Within HSE06 on r2SCAN geometries, an O atom (bonded to 4 Zn; 3.51 Å from the defect) at interstitial H (charge +1; as a hydroxyl; nearest metals Zn at 2.5 Å, Zn at 2.5 Å, Zn at 2.5 Å, Zn at 2.6 Å and Zn at 2.7 Å) in a-InZnO (In:Zn = 1:5) (remark: such values missed their lab check; a learned potential made the glass) is found to have a nuclear quadrupole coupling constant C_Q of ¹⁷O of -2.46 MHz.

Within HSE06, vacancy-mediated P diffusion on the As sublattice in zinc blende GaAs [#216] (path: the lowest for long-range travel, charge +1) is found to have an activation barrier for hopping of 2.51 eV.

Within transition-state theory on PBEsol, a single Rh adatom at a B-type step on Rh(111) with 50% Co in the edge row, at every other site (remark: the same calculation in r2SCAN+rVV10 missed its lab check on barriers; the added element's arrangement is assumed; the prefactor is assumed, and may be tenfold off) is found to have a rate constant k(25 °C) per path for descent of the step by the exchange mechanism of 3.2e+09 s⁻¹, a rate constant k(100 °C) per path for descent of the step by the exchange mechanism of 1.2e+10 s⁻¹ and a rate constant k(250 °C) per path for descent of the step by the exchange mechanism of 5.4e+10 s⁻¹.

the reaction MoOF4* + B* → MoOF3* + BF* on Mo(110) precovered with 23.2 B per nm² (1.12 nm² cell) was studied in rev-vdW-DF2 (remark: the barrier may be too high, as the path starts above the reactants' lowest state; the barrier may be too low, as DFT didn't follow the whole path; DFT didn't follow the whole path), where its TS Mo···F distance (bond cleavage) equals 1.92 Å, its F-B bond length in the transition state (forming bond) equals 2.25 Å, its modulus of the imaginary harmonic frequency of the transition structure on a rigid slab equals 41 1/cm, its transition-state net Bader charge of the adsorbate equals 0.02 e and its ZPE(TS) − ZPE(reactant state) equals -0.03 eV.

An O atom (bonded to 2 In and 1 Zn; to 2 In and 2 Zn without the defect; 2.90 Å from the defect) at interstitial H (charge +1; as a hydroxyl; nearest metals In at 2.7 Å, Zn at 2.8 Å, In at 2.8 Å, In at 3.1 Å and In at 3.1 Å) in a-InGaZnO4 model prepared by cooling at 270 K/ps was studied in LAK on r2SCAN geometries (remark: such values missed their lab check; a learned potential made the glass; includes a lasting rearrangement of the glass), where its nuclear quadrupole coupling constant C_Q of ¹⁷O equals 3.30 MHz.

a Ga vacancy with added 2 H near the interface of amorphous HfO2 on amorphous InGa3Zn2O8 (depth in a-InGa3Zn2O8 = 3.0 Å, relative to interface 1) was studied in HSE06 (remark: one site in one model), where its net spin magnetic moment in charge state -1 equals 0.00 μ_B.

Within HSE06+D3(BJ)//r2SCAN+rVV10, a 6-atom Ag cluster on monolayer 1T-HfS2 (lowest form found, unreacted with the surface) (remark: the same calculation in r2SCAN+rVV10 missed its lab check; the program warned about an electronic state) is found to have a cluster binding energy per atom vs. separated adatoms on the surface (positive = bound) of 0.50 eV, a per-atom atomization energy of the supported cluster, to free atoms and the bare surface of 1.89 eV and an energy to split into supported clusters of 4 and 2 atoms of 1.47 eV.

the gas-phase electron-impact dissociative ionization SiFBr + e⁻ → F⁺ + SiBr + 2e⁻ was studied in B2GP-PLYP-D3(BJ)//ωB97X-D3(BJ) (remark: not checked against measurements), where its 0 K thermochemical threshold energy equals 23.57 eV.

Within B3LYP-D4/C-PCM with no outer waters, [Zr(H2PO4)(OH)(H2O)6]²⁺ in aqueous solution (dodecahedral, singlet, ligand bound by 1 phosphoryl O, protonated at phosphoryl O ×2; ligand, in any protonation state: phosphate) is found to have a harmonic wavenumber of the highest-frequency mode of 3818 1/cm.

Within RPBE on r2SCAN geometries, solute Cu atoms in Ta2N [#162] (chemical potentials bounded by the elemental phases or spontaneous vacancy formation, competing compounds not considered) (remark: the same calculation in r2SCAN missed its lab check) is found to have a Q (V_Ta mechanism, equilibrium, Ta-rich, from the most stable site) of 5.28 eV and an equilibrium activation energy for diffusion by the Ta vacancy mechanism, relative to its most stable site (N-rich limit) of 4.10 eV.

An H atom (of a hydroxyl; nearest O at 0.978 and 1.80 Å; its O has Ga at 1.85 Å (which has 4 O), Ga at 2.10 Å (5 O)) at interstitial H (charge -1; as a hydroxyl; nearest metals Ga at 2.4 Å, Ga at 2.6 Å, Ga at 2.7 Å, Ga at 2.8 Å and Ga at 2.9 Å) in a-Ga2O3 was studied in HSE06 on r2SCAN geometries (remark: such values missed their lab check, which had only other elements; a learned potential made the glass; metals trap two of the electrons, and in HSE06 such forms are almost never as stable as charge +1; includes a lasting rearrangement of the glass), where its quadrupolar coupling C_Q(²H) equals 0.247 MHz and its EFG tensor asymmetry equals 0.05.

Within r2SCAN+rVV10, a free-standing h-BN monolayer with one B vacancy and one Ne atom on its surface (remark: r2SCAN+rVV10 missed its lab check on the few such cases measured) is found to have a saddle-point energy for passage through the sheet, referenced to the gas phase of 2.92 eV, an adsorption energy at the physisorption minimum (negative for binding) of -0.059 eV and an activation energy for permeation from the physisorbed state of 2.98 eV.

Within rev-vdW-DF2, CH3N(ads) → CH2N(ads) + H(ads) on Ni-terminated δ-Ni2Si(100) (axes b < a < c) (remark: not checked against measurements) is found to have a reaction energy at infinite separation of the adsorbed species of 0.29 eV.

Within ωB97M-V//PBE0-D3(BJ), the gas-phase reaction BH2OCH(CH2N(CH3)2)(CH3) → CH3N(CH3)CH2CHCH2 + BH2OH (remark: this method missed its lab check on main-group barriers) is found to have an enthalpy barrier at 298 K for one step of 254.7 kJ/mol.

The reaction [C5HF6O2]* + Mo(CO)6 → [C5HF6O2]Mo(CO)5* + CO at a full inhibitor layer of hexafluoroacetylacetone (enol) (bound by Hhfac → C5HO2F6* + ½ H2; 2.0 per nm²) on bare (110) face of tungsten (surface cell area 1.48 nm², p = 10 Pa) was studied in transition-state theory on r2SCAN+rVV10 (remark: not checked against measurements; from a constrained structure, not a true saddle; the top may be a constrained point on the way into the layer; with estimated vibrations), where its Arrhenius activation energy of the reaction from the adsorbed state at 250 °C equals 0.85 eV, its log10 A (s⁻¹), reaction from the adsorbed state, 250 °C equals 13.5, its log10 of the first-order rate constant for reaction of the adsorbed species, in s⁻¹, at 250 °C equals 5.3, its log10 kr (reverse reaction, kr in s⁻¹) at 250 °C equals 5.5 and its log10 of the reactive sticking coefficient at 250 °C equals -6.4.

Within harmonic transition-state theory on optB88-vdW//rev-vdW-DF2, CHC(C)O* dissociation into CCO* and CH* on Ir(211) (remark: the same calculation in rev-vdW-DF2 missed its lab check on barriers) is found to have a log10 of the forward rate constant in s⁻¹ at 200 °C of 4.4, a log10 of the forward rate constant in s⁻¹ at 300 °C of 6.1, a log10 of the forward rate constant in s⁻¹ at 400 °C of 7.2 and a lg(k_rev/s⁻¹) at 300 °C, site-normalised, unit coverages of 5.5.